Crystal	Space group	Method	Magnetic moment [Bohr magnetons per atom]
Tl2Hg3Ge2Te8	C2	r²SCAN+rVV10	0.00
monoclinic Cu1 F4 Mn1	No. 12	HSE06	0.67
orthorhombic Hf2 Lu1 O6 Rb1	No. 26	r²SCAN+rVV10	0.00
FeIr	Pm-3m	PBE	0.00
NiSi	Pmmn	r²SCAN+rVV10	0.00
Tl2Ag2ZrS4	C222	r²SCAN+rVV10	0.00
hexagonal F3 Y1	No. 194	HSE06	0.00
monoclinic Ba1 O6 Pd3	No. 12	r²SCAN+rVV10	0.00
monoclinic Br6 Ca2 In1 Rb1	No. 11	r²SCAN+rVV10	0.00
cubic O6 Ra2 Sc1 Ta1	No. 225	r2SCAN	0.00
rhombohedral F6 P1 Tl1	No. 166	r2SCAN	0.00
cubic Be12 Na1 Ni1	No. 226	r²SCAN+rVV10	0.00
hexagonal B4 Mn1 Sc1	No. 191	r2SCAN	0.43
triclinic Mo4 O49 P8 Zr8	No. 1	HSE06	0.00
monoclinic Se2 Te1	No. 3	r²SCAN+D3	0.00
cubic Mg1 O3 Se1	No. 198	PBE	0.00
trigonal I6 Mn1 Ru1	No. 149	r²SCAN+U+rVV10	0.38
Zr2Al	I4/mmm	PBE	0.00
Ba2Mg4Cd13	R3m	r2SCAN	0.00
Li3YI6	R-3	r²SCAN+rVV10	0.00
UBi	Pm-3m	PBE	1.49
hexagonal Au3 In1	No. 194	r2SCAN	0.00
tetragonal Ni4 P2 W1	No. 136	r2SCAN	0.00
monoclinic S2 Se1	No. 5	r²SCAN+rVV10	0.00
orthorhombic Br3 Hg1 Tl1	No. 63	r²SCAN+rVV10	0.00
Zr6CoAs2	P-62m	r2SCAN	0.00
Na3FeO2	Ibam	r2SCAN	0.00
rhombohedral Bi3 Ir1 S3	No. 146	vdW-DF3-opt2	0.00
orthorhombic Cu1 O3 V1	No. 63	r2SCAN	0.00
monoclinic Cu1 S7 Se2	No. 5	PBE	0.00
trigonal As2 Co1 V1	No. 164	r2SCAN	0.00
tetragonal Cr1 P1 Y1	No. 129	r2SCAN	0.00